Simulation summary

According to RPBE at r2SCAN's lattice, V_{B}–H_{i} in cubic BN (charge state -2, C_3v symmetry) has a H–N bond length at the defect of 1.061 angstrom and a H···A distance (A = nearest acceptor faced by the defect H, here N) of 1.933 angstrom.